With r²SCAN+U, we obtain for LiPbCrCl6 [P-31c, no. 163] an electron mass (in the ab plane) of 3.2 m_e and an electron mass (along c) of 2.0 m_e. Calculations on Rh2O3(II)-type Al2O3 with r2SCAN yield an electron mass (along c) of 0.38 m_e, an electron mass (along b) of 0.39 m_e and an electron mass (along a) of 0.39 m_e. With r2SCAN, we obtain for Tl3Mg2SnF9 [P-3m1, no. 164] an electron mass (in the ab plane) of 1.0 m_e and an electron mass (along c) of 0.98 m_e. Calculations on NaTl2F7 [R-3m, no. 166] with r2SCAN yield an electron mass (in the ab plane) of 0.48 m_e and an electron mass (along c) of 0.56 m_e. With r²SCAN+rVV10, we obtain for KAcS2 [R-3m, no. 166] an electron mass (in the ab plane) of 0.58 m_e and an electron mass (along c) of 0.63 m_e. With r²SCAN+U, we obtain for NiAlAtO6 [P4_2nm, no. 102] an electron mass (in the ab plane) of 0.34 m_e and an electron mass (along c) of 0.31 m_e. Calculations on Ca3(SeO3)2Cl2 [C2, no. 5] with r2SCAN yield an electron mass (along [10−1]) of 1.7 m_e, an electron mass (at 26° from the normal to the ab plane) of 3.2 m_e and an electron mass (along b) of 3.4 m_e. With r²SCAN+rVV10, we obtain for (C3H5ON2)(NO3) [Cc, no. 9] an electron mass (along b) of 9.9 m_e, an electron mass (at 5° from the normal to the bc plane) of 13 m_e and an electron mass (at 5° from c) of 25 m_e. With r2SCAN, we obtain for TlYIn2O6 [R3, no. 146] an electron mass (in the ab plane) of 0.26 m_e and an electron mass (along c) of 0.30 m_e. Calculations on CsBiGeTe3 [P21/m] with r²SCAN+rVV10 yield an electron mass (along b) of 0.12 m_e, an electron mass (at 2° from a) of 0.85 m_e and an electron mass (at 2° from the normal to the ab plane) of 7.4 m_e. With r²SCAN+rVV10, we obtain for Ba3Sn2S7 [P21/c] an electron mass (along b) of 0.83 m_e, an electron mass (at 2° from a) of 1.2 m_e and an electron mass (at 2° from the normal to the ab plane) of 4.8 m_e. With r²SCAN+rVV10, we obtain for AgB2AsO6 [C2/c, no. 15] an electron mass (at 13° from the normal to the ab plane) of 0.62 m_e, an electron mass (along b) of 0.63 m_e and an electron mass (at 13° from a) of 0.89 m_e.